Computed values

| Crystal | System | Functional | Remark | Quadrupolar coupling C_Q(²H) [MHz] | Electric-field-gradient (EFG) asymmetry η |
|---|---|---|---|---|---|
| InGaZnO4 quenched into the amorphous state at 270 K ps⁻¹ | H atom (of a hydroxyl; nearest O at 0.968 and 2.54 Å; its O has Zn at 2.01 Å (which has 4 O), Zn at 2.06 Å (4 O), In at 2.34 Å (6 O)) at interstitial H (charge -1; as a hydroxyl; nearest metals Zn at 2.6 Å, Zn at 2.7 Å, Zn at 2.8 Å, In at 2.9 Å and In at 3.3 Å) | LAK on r2SCAN geometries | such values missed their lab check, which had only other elements; a learned potential made the glass; metals trap two of the electrons, and in HSE06 such forms are almost never as stable as charge +1; includes a lasting rearrangement of the glass | 0.293 | 0.04 |
| In-Ga-Zn oxide (amorphous, 1:3:2 metal atomic ratio) | H atom (neighbours Ga at 1.56 Å (which has 3 O), Zn at 1.93 Å (3 O); nearest O at 2.52 and 2.70 Å) at an O vacancy holding two H (charge +2; as one H on metal and a hydroxyl; the missing O was bonded to 1 In, 1 Ga and 2 Zn; nearest metals Ga at 1.7 Å, Zn at 2.1 Å, Zn at 2.3 Å, In at 2.8 Å and Ga at 3.5 Å) | LAK on r2SCAN geometries | such values missed their lab check, which had only other elements; a learned potential made the glass | 0.089 | 0.13 |
| a-In-Ga-O (cation ratio In:Ga = 1:5) | H atom (neighbours Ga at 1.68 Å (which has 4 O), Ga at 1.71 Å (3 O); nearest O at 2.50 and 2.69 Å) at an O vacancy holding one H (charge -1; as H on metal; the missing O was bonded to 3 Ga; nearest metals Ga at 1.8 Å, Ga at 1.9 Å, Ga at 2.2 Å, Ga at 3.3 Å and Ga at 3.9 Å) | HSE06 on r2SCAN geometries | such values missed their lab check, which had only other elements; a learned potential made the glass; metals trap two of the electrons, and in HSE06 such forms are almost never as stable as charge +1 | 0.078 | 0.35 |
| amorphous Ga-Zn oxide (Ga:Zn = 5:1) | H atom (neighbours Ga at 1.68 Å (which has 5 O), Ga at 1.99 Å (4 O), Ga at 2.18 Å (4 O); nearest O at 2.34 and 2.38 Å) at interstitial H (charge -1; as H on metal; nearest metals Ga at 1.7 Å, Ga at 2.0 Å, Ga at 2.2 Å, Ga at 2.7 Å and Ga at 2.9 Å) | LAK on r2SCAN geometries | such values missed their lab check, which had only other elements; a learned potential made the glass; usually not the lowest form at this charge; the sign means little, as η is near 1 | -0.040 | 0.91 |
| a-In-Zn-O (cation ratio In:Zn = 2:1) | H atom (neighbours In at 1.81 Å (which has 5 O), In at 2.02 Å (5 O); nearest O at 2.40 and 2.48 Å) at an O vacancy holding two H (charge 0; as two H on metals; the missing O was bonded to 4 In; nearest metals In at 2.1 Å, In at 2.2 Å, In at 2.7 Å, In at 3.0 Å and In at 3.5 Å) | HSE06 on r2SCAN geometries | such values missed their lab check, which had only other elements; a learned potential made the glass; the structure isn't a minimum in HSE06 | 0.047 | 0.44 |
| In-Ga-Zn oxide (amorphous, 10:1:1 metal atomic ratio) | H atom (of a hydroxyl; nearest O at 0.985 and 1.75 Å; its O has In at 2.16 Å (which has 6 O), In at 2.16 Å (6 O), Zn at 2.39 Å (5 O)) at interstitial H (charge +1; as a hydroxyl; nearest metals Zn at 2.2 Å, In at 2.5 Å, In at 2.6 Å, In at 2.7 Å and In at 2.9 Å) | LAK on r2SCAN geometries | such values missed their lab check, which had only other elements; a learned potential made the glass | 0.226 | 0.02 |
| In-Ga-Zn oxide (amorphous, 2:1:2 metal atomic ratio) | H atom (neighbours In at 1.90 Å (which has 6 O), In at 2.01 Å (5 O); nearest O at 2.45 and 2.62 Å) at interstitial H (charge -1; as H on metal; nearest metals In at 1.9 Å, In at 2.0 Å, Zn at 3.1 Å, Zn at 3.2 Å and In at 3.3 Å) | LAK on r2SCAN geometries | such values missed their lab check, which had only other elements; a learned potential made the glass; the structure isn't a minimum in HSE06; usually not the lowest form at this charge | 0.037 | 0.68 |
| a-In-Ga-O (cation ratio In:Ga = 2:1) | H atom (neighbours In at 1.95 Å (which has 5 O), In at 2.14 Å (4 O), In at 2.30 Å (6 O); nearest O at 2.41 and 2.57 Å) at an O vacancy holding two H (charge 0; as two H on metals; the missing O was bonded to 4 In; nearest metals In at 2.1 Å, In at 2.2 Å, In at 2.6 Å, In at 2.6 Å and In at 3.5 Å) | r2SCAN | such values missed their lab check, which had only other elements; a learned potential made the glass; the sign means little, as η is near 1 | 0.030 | 0.97 |